Calculated properties

[HISS + transition-state theory with a kT/h prefactor] non-defect Si-O bond near the interface of a-SiO2 covered by a-Al2O3, 0.4 Å into the amorphous Al2O3 from interface 1, total charge 0, reaction: among the atoms of Si-O + a free H atom, a step that breaks Al-O, Al-O and Al-O and forms Al-O and O-H (remark: one path at one site in one model; a more direct path may be much lower; not checked against measurements): log10 of the ZPE-corrected forward rate constant in s⁻¹ at 125 °C = -13.3, log10 of the ZPE-corrected forward rate constant in s⁻¹ at 400 °C = -2.4, log10 of the reverse-reaction rate per second with zero-point vibrational energy correction, 125 °C = 3.8, log10 of the reverse-reaction rate per second with zero-point vibrational energy correction, 400 °C = 7.7
[PBEsol + non-self-consistent spin-orbit coupling on rescaled r2SCAN geometries] Al3Ir (#194), freestanding nanowire (growth direction [0001], diameter 0.82 nm), 27 atoms per unit cell, composition Al20Ir7, T = 300 K, transport along the wire axis (remark: not checked against measurements; partly reconstructed from the ideal cut): Sharvin conductance at a Fermi-level offset of -0.2 eV = 1.70 G₀, Sharvin conductance at a Fermi-level offset of -0.1 eV = 2.27 G₀, Sharvin conductance at a Fermi-level offset of +0.1 eV = 2.83 G₀, Sharvin conductance at a Fermi-level offset of +0.2 eV = 2.99 G₀
[r2SCAN meta-GGA] amorphous indium gallium oxide with an atomic In:Ga ratio of 1:5, Ga atom (bonded to 4 O at 1.80 to 1.88 Å) (the higher in coupling of 2 such), undefected host, quenched structure no. 4 (remark: such values missed their lab check; a learned potential made the glass): ⁷¹Ga QCC (C_Q) = 25.0 MHz, ηQ = 0.35
[RPBE//rev-vdW-DF2] the reaction CH3CHNCH3* → CH3CNCH3* + H* on Al/Cu-terminated η2-CuAl(001) (axes b < c < a): activation energy from the adsorbed reactant = 0.42 eV, apparent activation barrier, referenced to the gas-phase reactant = -0.37 eV
[GGA-PBEsol] β-Si3N4(0001) with NH2 and NH coverages of 6.0 and 6.0 nm⁻², band of the Si-N stretch of NH bonded to Hf and Si (one mode per cell) at the reacting site before the step N-Hf(NH2)(NEtMe)2* + NH3 → N-Hf(NH2)2(NEtMe)* + HNEtMe (earlier: Hf(NEtMe)4 binds at N-H and loses NEtMe as HNEtMe, then NH3 replaces the grafted group's NEtMe with NH2, releasing HNEtMe), computational cell 1.5 nm² in area (remark: such values missed their lab check in r2SCAN+rVV10): harm. freq. = 860 cm⁻¹
[HSE06 ΔSCF on r2SCAN geometries] a-In–Ga–Zn–O with cation ratio In:Ga:Zn = 2:1:3, O atom (neighbours Ga at 1.87 Å (which has 5 O), Zn at 1.95 Å (4 O), In at 2.03 Å (5 O); 2.87 Å from the defect) at interstitial H (charge -1; as H on metal; nearest metals Zn at 1.5 Å, Zn at 1.8 Å, Zn at 1.9 Å, Zn at 2.9 Å and Zn at 3.4 Å) (remark: not checked against measurements; a learned potential made the glass; usually not the lowest form at this charge; includes a lasting rearrangement of the glass; without the cell's charged background, about 0.2 eV higher per unit of positive charge): O 1s XPS binding energy shift vs. the mean over O atoms in the defect-free film = -0.48 eV
[ωB97M-V//r2SCAN+rVV10] ZnF2(110) with one added ZnF2 unit, reaction Zn* + F* + HBr(g) → ZnBr* + HF(g) at the added Zn atom (originally bonded to 5 F), periodic surface cell, 1.65 nm² in area (remark: not checked against measurements): reaction energy for uptake of the ligand = -0.58 eV
[r2SCAN+rVV10] a free-standing (111) film of 6 cation layers cut from polar orthorhombic (Pca21) Hf0.5Zr0.5O2, polar axis c, Hf and Zr in alternate planes, with 1 × (OH⁻ added on the positive face and H⁺ added on the negative face), doped with 2 Y for Hf and 1 O vacancy per 45 Å² cell, dopants in the outermost cation layer at the polarization's negative face (remark: not checked against measurements; includes a lasting rearrangement of the host): solution energy relative to bixbyite Y2O3 and monoclinic HfO2 = -0.500 eV per Y